First-principles data

amorphous mixed oxide of indium, gallium and zinc in the atomic proportions 1:4:1, Ga atom (bonded to 5 O; to 6 O without the defect; 2.41 Å from the defect) at an O vacancy holding one H (charge -1; as H on metal; the missing O was bonded to 3 Ga; nearest metals Ga at 1.5 Å, Ga at 2.1 Å, Ga at 2.4 Å, Ga at 3.7 Å and Ga at 3.8 Å) / HSE06 on r²SCAN geometries (remark: such values missed their lab check; a learned potential made the glass; metals trap two of the electrons, and in HSE06 such forms are almost never as stable as charge +1) / ⁷¹Ga quadrupole coupling constant (C_Q): 18.3 MHz
amorphous In-Ga-Zn oxide (In:Ga:Zn = 1:3:2), Ga atom (bonded to 4 O; 3.41 Å from the defect) at an O vacancy with one H 2.5 Å away (charge -1; as H on metal; the missing O was bonded to 2 In, 1 Ga and 1 Zn; the metals nearest to the vacant site are In at 1.8 Å, In at 1.9 Å, Ga at 2.3 Å, Zn at 2.5 Å and Zn at 3.7 Å) / HSE06 on r²SCAN geometries (remark: such values missed their lab check; a learned potential made the glass; metals trap two of the electrons, and in HSE06 such forms are almost never as stable as charge +1) / ⁷¹Ga quadrupole coupling constant (C_Q): 14.7 MHz
Ga-Zn-O in the amorphous phase (Ga:Zn at. ratio 5:1), Ga atom (bonded to 4 O; 2.92 Å from the defect) at interstitial H (charge -1; as H on metal; nearest metals Ga at 1.6 Å, Ga at 2.3 Å, Ga at 2.8 Å, Ga at 2.9 Å and Zn at 3.0 Å) / LAK on r²SCAN geometries (remark: such values missed their lab check; a learned potential made the glass; usually not the lowest form at this charge) / ⁷¹Ga quadrupole coupling constant (C_Q): -11.6 MHz
In-Ga-O in the amorphous phase (In:Ga at. ratio 1:2), Ga atom (bonded to 5 O; 2.69 Å from the defect) at an O vacancy holding two H (charge +2; as one H on metal and a hydroxyl; the missing O was bonded to 2 Ga; nearest metals Ga at 1.8 Å, Ga at 2.0 Å, Ga at 2.7 Å, In at 3.3 Å and In at 3.5 Å) / LAK on r²SCAN geometries (remark: such values missed their lab check; a learned potential made the glass) / ⁷¹Ga quadrupole coupling constant (C_Q): 14.6 MHz
amorphous In-Ga oxide (In:Ga = 1:5), Ga atom (bonded to 4 O at 1.79 to 1.91 Å) (the lower in coupling of 2 such), defect-free, quenched sample 3 / HSE06 on r²SCAN geometries (remark: such values missed their lab check; a learned potential made the glass) / ⁷¹Ga quadrupole coupling constant (C_Q): -14.9 MHz
Ga-Zn-O in the amorphous phase (Ga:Zn at. ratio 1:2), Ga atom (bonded to 4 O; 3.40 Å from the defect) at interstitial H (charge -1; as a hydroxyl; nearest metals Zn at 2.4 Å, Zn at 2.4 Å, Zn at 2.7 Å, Zn at 2.9 Å and Ga at 3.3 Å) / r²SCAN (remark: such values missed their lab check; a learned potential made the glass; metals trap two of the electrons, and in HSE06 such forms are almost never as stable as charge +1; includes a lasting rearrangement of the glass) / ⁷¹Ga quadrupole coupling constant (C_Q): -8.9 MHz / asymmetry parameter of the nuclear quadrupole interaction: 0.88
amorphous In-Ga-Zn oxide (In:Ga:Zn = 3:2:1), Ga atom (neighbours O at 1.83, 1.85, 1.87 and 1.90 Å; nearest metal In at 3.11 Å; 2.25 Å from the defect) at interstitial H (charge +1; as a hydroxyl; nearest metals Ga at 2.2 Å, Ga at 2.4 Å, Zn at 2.5 Å, In at 3.0 Å and In at 3.0 Å) / HSE06 on r²SCAN geometries (remark: such values missed their lab check; a learned potential made the glass) / ⁷¹Ga quadrupole coupling constant (C_Q): -24.4 MHz / asymmetry parameter of the nuclear quadrupole interaction: 0.26
amorphous In-Ga oxide (In:Ga = 1:1), Ga atom (bonded to 5 O at 1.86 to 1.99 Å), defect-free, quenched sample 6 / HSE06 on r²SCAN geometries (remark: such values missed their lab check; a learned potential made the glass) / ⁷¹Ga quadrupole coupling constant (C_Q): 23.7 MHz
amorphous Ga-Zn oxide (Ga:Zn = 2:1), Ga atom (neighbours O at 1.83, 1.85, 1.96 and 1.99 Å; nearest metal Zn at 2.68 Å; 2.74 Å from the defect) at an O vacancy (charge +2; the missing O was bonded to 3 Ga; nearest metals Ga at 2.7 Å, Ga at 2.7 Å, Ga at 3.3 Å, Zn at 3.3 Å and Ga at 3.3 Å) / r²SCAN (remark: such values missed their lab check; a learned potential made the glass) / ⁷¹Ga quadrupole coupling constant (C_Q): 21.4 MHz / asymmetry parameter of the nuclear quadrupole interaction: 0.80
Ga-Zn-O in the amorphous phase (Ga:Zn at. ratio 1:1), Ga atom (bonded to 4 O at 1.80 to 1.86 Å), defect-free, quenched sample 6 / r²SCAN (remark: such values missed their lab check; a learned potential made the glass) / ⁷¹Ga quadrupole coupling constant (C_Q): -10.5 MHz / asymmetry parameter of the nuclear quadrupole interaction: 0.62
In-Ga-O in the amorphous phase (In:Ga at. ratio 2:1), Ga atom (bonded to 5 O; 2.74 Å from the defect) at interstitial H (charge +1; as a hydroxyl; nearest metals In at 2.5 Å, In at 2.7 Å, Ga at 2.7 Å, In at 2.7 Å and In at 2.9 Å) / LAK on r²SCAN geometries (remark: such values missed their lab check; a learned potential made the glass) / ⁷¹Ga quadrupole coupling constant (C_Q): -11.4 MHz
Ga-Zn-O in the amorphous phase (Ga:Zn at. ratio 1:5), Ga atom (bonded to 4 O; 3.41 Å from the defect) at an O vacancy (charge 0; the missing O was bonded to 2 Ga and 1 Zn; nearest metals Ga at 1.5 Å, Ga at 1.5 Å, Zn at 2.1 Å, Zn at 3.0 Å and Zn at 3.4 Å) / HSE06 on r²SCAN geometries (remark: such values missed their lab check; a learned potential made the glass; the sign means little, as η is near 1) / ⁷¹Ga quadrupole coupling constant (C_Q): -21.4 MHz